{"formula": "perovskite-type SrTiO₃ in which zirconium replaces 5 of the titanium atoms in 8 formula units", "case": "one quasi-random cell, stress-free, space group P1", "xc": "PBEsol", "remark": "not checked against measurements", "frequency of the lowest optical mode at Γ in the 40-atom cell without LO-TO splitting [cm^-1]": 53, "frequency of the highest zone-center optical mode (40 atoms per cell, no LO/TO splitting) [cm^-1]": 799}
{"formula": "rutile TiO₂ with 1 Ti replaced by Hf in a supercell of 8 formula units", "case": "(001) film at 0% biaxial strain, space group C2/m", "xc": "PBEsol", "remark": "not checked against measurements", "frequency of the lowest optical mode at Γ in the 24-atom cell without LO-TO splitting [cm^-1]": 43, "frequency of the highest zone-center optical mode (24 atoms per cell, no LO/TO splitting) [cm^-1]": 807}
{"formula": "rutile TiO2 with 1 Ge for Ti in 8 formula units", "case": "(110) film at 0% biaxial strain, space group C2/m", "xc": "PBEsol", "remark": "not checked against measurements; for one orientation of the dopants", "frequency of the lowest optical mode at Γ in the 24-atom cell without LO-TO splitting [cm^-1]": 56, "frequency of the highest zone-center optical mode (24 atoms per cell, no LO/TO splitting) [cm^-1]": 798}
{"formula": "(Ga, Sb) co-doped rutile TiO₂ with 1 Ga and 1 Sb on Ti sites in 8 formula units", "case": "lowest arrangement found, stress-free, space group Imm2", "xc": "PBEsol", "remark": "not checked against measurements", "frequency of the lowest optical mode at Γ in the 24-atom cell without LO-TO splitting [cm^-1]": 36, "frequency of the highest zone-center optical mode (24 atoms per cell, no LO/TO splitting) [cm^-1]": 795}
{"formula": "rutile-structured TiO₂ with 2 yttrium substituted for titanium and 1 missing oxygen atom per 8 formula units", "case": "lowest arrangement found, (001) film at 0% biaxial strain, space group Imm2", "xc": "PBEsol", "remark": "not checked against measurements", "frequency of the lowest optical mode at Γ in the 23-atom cell without LO-TO splitting [cm^-1]": 48, "frequency of the highest zone-center optical mode (23 atoms per cell, no LO/TO splitting) [cm^-1]": 809}
{"formula": "perovskite compound NaTaO₃", "case": "(001) film at +3% biaxial strain, space group Cc", "xc": "PBEsol", "remark": "not checked against measurements", "frequency of the lowest optical mode at Γ in the 20-atom cell without LO-TO splitting [cm^-1]": 45, "frequency of the highest zone-center optical mode (20 atoms per cell, no LO/TO splitting) [cm^-1]": 919}
{"formula": "rutile-structured TiO₂ with 2 aluminum substituted for titanium and 1 missing oxygen atom per 16 formula units", "case": "lowest arrangement found, (110) film at -2% biaxial strain, space group Fmm2", "xc": "PBEsol", "remark": "not checked against measurements; the rutile cell can't hold a distortion that may lower it; for one orientation of the dopants", "frequency of the lowest optical mode at Γ in the 47-atom cell without LO-TO splitting [cm^-1]": 75, "frequency of the highest zone-center optical mode (47 atoms per cell, no LO/TO splitting) [cm^-1]": 900}
{"formula": "anatase TiO₂:Sn (1 Sn_Ti per 8 f.u.)", "case": "stress-free, space group P-42m", "xc": "PBEsol", "remark": "not checked against measurements", "frequency of the lowest optical mode at Γ in the 24-atom cell without LO-TO splitting [cm^-1]": 62, "frequency of the highest zone-center optical mode (24 atoms per cell, no LO/TO splitting) [cm^-1]": 804}
{"formula": "perovskite compound SrTiO₃", "case": "(111) film clamped to the lattice of LaNiO3, space group C2/m", "xc": "PBEsol", "remark": "not checked against measurements", "frequency of the lowest optical mode at Γ in the 20-atom cell without LO-TO splitting [cm^-1]": 46, "frequency of the highest zone-center optical mode (20 atoms per cell, no LO/TO splitting) [cm^-1]": 851}
{"formula": "rutile-structured TiO₂ with 2 aluminum substituted for titanium and 1 missing oxygen atom per 16 formula units", "case": "lowest arrangement found, (101) film clamped to the lattice of SnO2, space group P1", "xc": "PBEsol", "remark": "not checked against measurements; the rutile cell can't hold a distortion that may lower it; for one orientation of the dopants", "frequency of the lowest optical mode at Γ in the 47-atom cell without LO-TO splitting [cm^-1]": 70, "frequency of the highest zone-center optical mode (47 atoms per cell, no LO/TO splitting) [cm^-1]": 855}
{"formula": "anatase-phase TiO₂ with 2 Y substituted for Ti and 1 O atom removed in a cell of 16 formula units", "case": "lowest arrangement found, stress-free, space group P1", "xc": "PBEsol", "remark": "not checked against measurements; the anatase cell is probably only metastable", "frequency of the lowest optical mode at Γ in the 47-atom cell without LO-TO splitting [cm^-1]": 58, "frequency of the highest zone-center optical mode (47 atoms per cell, no LO/TO splitting) [cm^-1]": 861}
{"formula": "Ruddlesden-Popper Sr₃Ti₂O₇ with 2 K_Sr + 2 Ta_Ti in a supercell of 2 formula units", "case": "lowest arrangement found, stress-free, space group C2", "xc": "PBEsol", "remark": "not checked against measurements", "frequency of the lowest optical mode at Γ in the 24-atom cell without LO-TO splitting [cm^-1]": 29, "frequency of the highest zone-center optical mode (24 atoms per cell, no LO/TO splitting) [cm^-1]": 854}
{"formula": "rock-salt MgO with 2 Be for Mg in 16 formula units", "case": "one quasi-random cell, (001) film at +1% biaxial strain, space group P1", "xc": "PBEsol", "remark": "not checked against measurements", "frequency of the lowest optical mode at Γ in the 32-atom cell without LO-TO splitting [cm^-1]": 191, "frequency of the highest zone-center optical mode (32 atoms per cell, no LO/TO splitting) [cm^-1]": 852}
{"formula": "perovskite compound KNbO₃", "case": "stress-free, space group R3m", "xc": "PBEsol", "remark": "not checked against measurements; one mode may be slightly unstable", "frequency of the lowest optical mode at Γ in the 20-atom cell without LO-TO splitting [cm^-1]": 109, "frequency of the highest zone-center optical mode (20 atoms per cell, no LO/TO splitting) [cm^-1]": 888}
{"formula": "periodic (110) heterostructure of alternating SrTiO₃ and LaScO₃ perovskite layers", "case": "1 and 1 cation planes in turn, stress-free, space group P21", "xc": "PBEsol", "remark": "not checked against measurements", "frequency of the lowest optical mode at Γ in the 40-atom cell without LO-TO splitting [cm^-1]": 63, "frequency of the highest zone-center optical mode (40 atoms per cell, no LO/TO splitting) [cm^-1]": 749}
{"formula": "rutile-structured TiO₂", "case": "(101) film strained 50% of the way to the lattice of RuO2, space group P21/c", "xc": "PBEsol", "remark": "not checked against measurements", "frequency of the lowest optical mode at Γ in the 24-atom cell without LO-TO splitting [cm^-1]": 24, "frequency of the highest zone-center optical mode (24 atoms per cell, no LO/TO splitting) [cm^-1]": 806}